We ran a learned potential, on a structure that it relaxed and DFT didn't on Ru2VGe (Fm-3m) (partner: Cu(001), face: (1 0 0)) and found that its interfacial work of adhesion to (001)-oriented copper, with both relaxation and energies from an ML potential rather than DFT is 3.68 J/m^2 and its wetting ratio with Cu(001) from a machine-learned potential (structure relaxed with that potential, not with DFT) is 0.97.